First-principles data

| formula | case | theory | remark | result |
|---|---|---|---|---|
| amorphous In-Ga-Zn-O (In:Ga:Zn = 2:3:1) | O atom (neighbours Ga at 1.79 Å (which has 4 O), Ga at 2.00 Å (5 O), In at 2.13 Å (5 O); 2.48 Å from the defect) at interstitial H (charge -1; as H on metal; nearest metals Ga at 1.8 Å, In at 2.0 Å, Ga at 2.8 Å, Ga at 3.0 Å and Ga at 3.2 Å) | r2SCAN | such values missed their lab check; a learned potential made the glass; usually not the lowest form at this charge; the sign means little, as η is near 1 | ¹⁷O QCC (C_Q) -3.97 MHz; η (EFG) 0.98 |
| bare Ru(0001) | C atom (bonded to O and Ru, and to 3 Ru of the surface; one of 3 alike) of intact adsorbed tricarbonyl(2,3-dimethylbutadiene)ruthenium, coverage 0.99 per nm² | RPBE ΔSCF on r2SCAN+rVV10 geometries | not checked against measurements; at best metastable, as a reacted form is lower | shift in carbon 1s binding energy, after adding the work function of the surface without adsorbates, from that of carbon bonded to oxygen and ruthenium in Ru(dmbd)(CO)3 vapor -2.47 eV |
| amorphous GeO2 | reaction Ge-O + H2 → Ge-H + H-O of one molecule with one Ge-O bond, at one 1.77 Å bond picked for a low transition state and for a low product, with the attacked Ge bonded to 4 O, and the leaving O to 2 Ge at an angle of 114° to the bond | rev-vdW-DF2 on r2SCAN+rVV10 geometries | not checked against measurements; a learned potential made the glass | initial-state energy (molecule next to the bond) referenced to the free gas and the bare glass 0.21 eV |
| reaction of RhCl3 with Si2H6 to form Rh(SiH3)Cl2 and SiH3Cl in the gas phase | - | ωB97X-D3(BJ) | a ground state's spin is unsure | d(Rh-Cl) for the reacting bond of reactant 1 2.16 angstrom; first-reactant Mayer bond order for the Rh–Cl bond that undergoes reaction 1.09; q(Rh) (Hirshfeld, reactant 1) 0.47 e |
| (401) twin grain boundary of β-Ga2O3 | - | PBEsol | not checked against measurements | γ_GB 0.939 J m⁻² |
| adsorbate-free Ir(111) | surface Ir atom (bonded to 9 Ir, and to O of the adsorbate; 0.1 Å above the adsorbate-free surface's top heavy atom; one of 2 alike) beside intact adsorbed OH, surface concentration Γ = 0.98 nm⁻² | r2SCAN ΔSCF on r2SCAN+rVV10 geometries | - | BE(Ir 4f7/2) relative to the Fermi edge with single-line experimental calibration 60.62 eV; Ir 4f7/2 core-level shift with respect to the substrate line -0.19 eV; initial-state contribution to the Ir 4f7/2 core-level shift relative to the substrate peak -0.20 eV; Ir 4f7/2 final-state shift vs. the substrate line 0.01 eV |
| Ru(acac)3 adsorbed on β-Si3N4(0001) with 6.0 F and 6.0 NH per nm² | associative (non-dissociative) adsorption at 0.67 nm⁻² | RPBE-D3//r2SCAN+rVV10 | not checked against measurements | adsorption energy, negative when adsorption is favourable -0.62 eV |
| gas-phase dissociative ionization e⁻ + InH(OMe) → InH + OCH3⁺ (rearranged) + 2 e⁻ | - | B2GP-PLYP-D3(BJ)//ωB97X-D3(BJ) | not checked against measurements | minimum energy thermochemically required for the reaction at 0 K 9.01 eV |